Simulation summary

1. hexagonal perovskite Ba5Nb4O15, Nb-site Sb (Sb_Nb) (3-fold site), site fraction 1/4: DFT-PBEsol energy of substitution 5.33 eV
2. SrN6 in Fddd, No. 70, N-site S (S_N) (3-fold site), site fraction 1/36: hybrid DFT (HSE06) (remark: doubtful: the cell isn't fully relaxed) energy of substitution 1.03 eV
3. ScHfMn4 in F-43m, No. 216, Mn-site Re (Re_Mn), site fraction 1/16: DFT (r2SCAN) (remark: doubtful: it includes the strain energy of another functional's geometry) energy of substitution -2.31 eV
4. Zn6SeTe5 in Cm, No. 8, Zn-site Au (Au_Zn) (site 3 of 6), site fraction 1/18: r2SCAN+rVV10 energy of substitution 1.85 eV
5. Ti2PdAl8 in P4/mmm, No. 123, Ti-site Hf (Hf_Ti), site fraction 1/8: r2SCAN-L (remark: doubtful: it includes the strain energy of another functional's geometry) energy of substitution 0.06 eV
6. Heusler FeCo2Ge, Ge-site Si (Si_Ge), site fraction 1/8: DFT-PBEsol energy of substitution -0.81 eV
7. AlB2-type YbB2, B-site C (C_B), site fraction 1/36: hybrid DFT (HSE06) (remark: doubtful: it includes the strain energy of another functional's geometry) energy of substitution 0.10 eV
8. CrB-type MnB, Mn-site Zr (Zr_Mn), site fraction 1/12: SOGGA (remark: doubtful: it includes the strain energy of another functional's geometry) energy of substitution 1.26 eV
9. TaNi6Zn in P-6m2, No. 187, Zn-site Au (Au_Zn), site fraction 1/6: r2SCAN+SOC (remark: doubtful: it includes the strain energy of another functional's geometry) energy of substitution 0.96 eV
10. B1 InAs, In-site Ge (Ge_In), site fraction 1/16: hybrid DFT (HSE06) (remark: doubtful) energy of substitution 0.53 eV
11. Zr3Ta2C5 in C2/m, No. 12, Ta-site Hf (Hf_Ta), site fraction 1/6: r2SCAN+D3(BJ)-ATM+SOC (remark: doubtful: it includes the strain energy of another functional's geometry) energy of substitution -0.75 eV
12. SnGe3Se8 in C2, P substituting for Se (site 4 of 4), 1 in 24: DFT-PBEsol energy of substitution 1.51 eV
13. wolframite-type MgMoO4, Mo-site Cr (Cr_Mo), site fraction 1/4: DFT-PBEsol energy of substitution 2.02 eV
14. Y2PtNiC in P4/mmm, No. 123, Ni-site Au (Au_Ni), site fraction 1/6: DFT (LDA) (remark: doubtful: it includes the strain energy of another functional's geometry) energy of substitution 1.04 eV
15. PbSnO3 in R-3, Al substituting for Sn, 1 in 8: MACE-MPA-0 (machine-learned potential) (remark: doubtful: it relaxed to a cell whose proportions differ from the given one's by over 8%) energy of substitution -2.27 eV
16. TiVFeCo in F-43m, Sc substituting for Ti, 1 in 8: r2SCAN+rVV10 (remark: doubtful) energy of substitution 0.60 eV